Computed values

InGa₂SbBi₂ [P3m1], germanium at the gallium position (next to 4 Bi), substitution level 1/8
functional: DFT (r2SCAN)
substitutional energy: 0.8 eV